DFT results

r2SCAN run on Al₆AsGa₂N₄Sb₃ (No. 8) (remark: doubtful: it includes the strain energy of another functional's geometry) finished: ΔE_mix vs. Cmm2 GaAl₃N₂Sb₂ and Cmm2 GaAl₃N₂As₂ = 27.75 meV atom⁻¹